First-principles data

Formula	Space group	Theory	Bulk modulus K [GPa]
KInTe2	R-3m	r²SCAN+rVV10	32
Cu(HSO4)2	P2_1/c	r²SCAN+U+rVV10	31